Crystal	Space group	System	Functional	Remark	Result
BaPdZnSb2	P4/nmm	(110)-oriented surface, 9.5 Å thick film	PBEsol	-	specific surface energy 0.7 J m-2
Rh4NiIn5	P4/mmm	(110)-oriented surface, 4.4 Å thick film	r²SCAN	-	computed E_g 0.0 eV
MgAg4Al2	R-3m	(0001) surface, 20.8 Å film	HSE06	doubtful	work function φ 3.8 eV
Fe2IrAl3	P4/mmm	(110)-oriented surface, 4.1 Å thick film	r²SCAN	-	degree of spin polarisation around E_F 2.47 %; maximum local spin moment 2.760 μB